Simulation summary

When Ga3Al2N2P3 (I-4m2, #119) is calculated with r²SCAN, the hole mass (harmonic mean over directions) is 0.277 m_e. When MgZn3TeS2Se (Amm2, #38) is calculated with r2SCAN+rVV10, the hole mass (harmonic mean over directions) is 0.433 m_e and the energy of mixing from MgZn3S3Se and MgZn3Te3Se in the Amm2 structure is 59.93 meV/atom. When RbNaMg2As2 (P4mm) is calculated with r2SCAN+D4 (remark: doubtful), the hole mass (harmonic mean over directions) is 0.655 m_e. When MgCd3S2Te2 (P3m1, #156) is calculated with r²SCAN, the hole mass (harmonic mean over directions) is 0.342 m_e. We ran DFT-LDA on CaMg2NP (P4/mmm, #123) and found that its hole mass (harmonic mean over directions) is 0.132 m_e and its median energy of the optical transitions is 3.078 eV. We ran r²SCAN on K2MgSnSe4 (I-4, #82) and found that its hole mass (harmonic mean over directions) is 0.774 m_e. When Cd3Zn2SeTe4 (R3m, #160) is calculated with GGA-PBEsol, the hole mass (harmonic mean over directions) is 0.154 m_e, the shear modulus (Hill average) is 17.50 GPa, the Young's modulus (Hill average) is 46.60 GPa, the elastic constant C11 is 72.55 GPa and the elastic constant C12 is 33.26 GPa. We ran rVV10 on SrCaBi4O8 (Cm, #8) (remark: doubtful) and found that its hole mass (harmonic mean over directions) is 2.264 m_e.